r2SCAN ΔSCF on r2SCAN+rVV10 geometries run on Ir(111), with a quarter layer of O in fcc hollows (2×2), surface Ir atom (bonded to 9 Ir, and to Cl of the adsorbate; 1.2 Å below the adsorbate-free surface's top heavy atom; one of 3 alike) beside reacted Si2Cl6 (split into Cl2Si (on Ir and O), Cl3OSi (with O from the slab, on Ir) and Cl (on Ir)), coverage 0.98 per nm² (remark: its lab check passed, but had no case like this; other products may be lower) finished: core-level Ir 4f7/2 binding energy (from the Fermi level, calibrated to one measured line) = 60.49 eV, core-level Ir 4f7/2 binding-energy shift (relative to the substrate's own line) = -0.32 eV, initial-state part of the Ir 4f7/2 shift (relative to the substrate's own line) = -0.35 eV, final-state (screening) part of the Ir 4f7/2 shift (relative to the substrate's own line) = 0.03 eV